compound & space group & system & observed & method & remark & work function Φ [eV] \\
\hline
TiBeB (11-20) & P-6m2, #187 & slab thickness = 4.9 Å & - & GGA-PBE & - & 4.27 \\
eta-Sn4Au (001) & Ccce, #68 & slab thickness = 9.8 Å & - & GGA-PBE & - & 4.31 \\
Al4CuRu (101) & P4/mmm, #123 & slab thickness = 10.0 Å & - & DFT-LDA & - & 4.29 \\
NbTi5N6 (100) & C2/m, #12 & slab thickness = 13.5 Å & - & r2SCAN meta-GGA & - & 3.18 \\
C49 TiSi2 & Cmcm & (001) surface, 5.3 Å film & TiSi2 (Fddd): work function = 4 eV (approximate mid-value of reported values) & rSCAN & - & 4.56 \\
Al6In & - & thin (100)-oriented layer, t_film ≈ 14 Å, surface ∥ parent {221}_cubic, outermost Al → Ga & - & DFT-LDA & - & 4.30 \\
Cu5Ir (100) & C2/m, #12 & slab thickness = 12.5 Å & - & GGA-PBEsol & - & 5.14 \\
CoP & - & thin (001)-oriented layer, roughly 11 angstroms thick & - & GGA-PBEsol & - & 5.08 \\
Sn2GeS2Se4 & - & point defect As_Se (site 1 of 4) in a sheet, As doping level: 25% & - & r2SCAN meta-GGA & doubtful & 4.76 \\
orthorhombic Cu2GeSe3 (010) & - & slab thickness = 17.8 Å & - & GGA-PBEsol & - & 4.88 \\
CuSn2O3 & P4/nmm, #129 & 2D form, layer count 1 & - & rev-vdW-DF2 & - & 4.42 \\
Ti3MoN2 & Imm2 & (010) surface, 4.2 Å film & - & GGA-PBE & - & 3.28 \\
W2Ta (001) & Fmmm, #69 & slab thickness = 20.2 Å & - & GGA-PBE & - & 4.77 \\
Bi2OS2 & - & Sn substituting for Bi (4-fold site) in a sheet, 1 in 8 & - & r²SCAN+D3(BJ) & doubtful & 4.69 \\
WPb2 & P6222 & (0001) surface, 5.1 Å film & - & GGA-PBE & - & 3.81 \\
AlMgB4 (100) & Immm, #71 & slab thickness = 6.1 Å & - & GGA-PBEsol & - & 4.65 \\